Crystal & Symmetry & Case & Theory & Remark & Result \\
\hline
C11b Cr2Al & I4/mmm & Re substitutional on Cr (Re_Cr), substitution level 1/18 & AM05 & doubtful: it includes the strain energy of another functional's geometry & energy of substitution -0.2 eV \\
HfPtNi4 & F-43m & Cu substitutional on Pt (Cu_Pt), substitution level 1/4 & PBEsol+DMFT & - & maximum long-time d-shell magnetic moment in the paramagnetic phase 0.141 μB; largest instantaneous d-shell moment m_inst 1.024 μB \\
Ta2VN3 & P-6m2 & - & PBEsol+DMFT & - & maximum long-time d-shell magnetic moment in the paramagnetic phase 0.056 μB; largest instantaneous d-shell moment m_inst 1.680 μB \\
K2NbCl2Br4 & C2/m & (110) surface, 11.7 Å film & SCAN+rVV10 & doubtful: it includes the strain energy of another functional's geometry & surface energy per unit area 0.1 J/m2 \\
Ti2Pt3Se10 & C2/m & atomically thin sheet, 1 ML & rVV10 & - & calculated direct band gap 0.210 eV \\
TaW2Mo & F-43m & neutral Mo monovacancy (V_Mo), 32-atom simulation cell, with respect to the elemental phases & GGA-PBEsol & - & formation energy 3.8 eV \\
Ta2Nb4As3P3 & Cm & vanadium substitutional on Nb (site 1 of 4), substitution level 1/12 & r²SCAN & - & energy of substitution 0.6 eV \\
Ta3Nb5As3P5 & Cm & - & r²SCAN & - & unit cell dimension a 12.03 Å; cell length b 3.380 Å; c-axis length 13.50 Å \\
AgCu3In & P-1 & - & GGA-PBEsol & - & calculated band-gap energy 0.0 eV \\
trirutile WV2O6 & - & Cu substitutional on W (Cu_W), substitution level 1/4 & r²SCAN & - & energy of substitution 3.4 eV \\
TiMnPtAl & F-43m & Ag substitutional on Pt (Ag_Pt), substitution level 1/8 & GGA-PBEsol & doubtful & net spin magnetisation per cell 0.407 μB; max. atomic spin moment m_s 0.069 μB \\
PtSbSe & Pmn21 & (110) surface, 9.6 Å film & SCAN+rVV10 & - & mean density of states in a window of roughly ±0.2 eV centred on E_F 0.398 states/eV per atom \\
PtSn4-type IrSn4 & - & (010) facet, thickness t = 23.0 Å & HSE & doubtful & mean density of states in a window of roughly ±0.2 eV centred on E_F 0.282 states/eV per atom \\
ScZrCoGe2 & C2/m & Ti substitutional on Sc (Ti_Sc), Ti doping level: 25% & HSE & - & mean density of states in a window of roughly ±0.4 eV centred on E_F 0.383 states/eV per atom \\
ZnGeO3 & Pnma & P substituting for Zn, 25% P & HSE12 & - & net spin magnetisation per cell 1 μB; max. atomic spin moment m_s 0.209 μB \\
LaPdCuSn2 & P21/m & - & AM05 & doubtful: it includes the strain energy of another functional's geometry & formation energy from the elements -0.6 eV/atom \\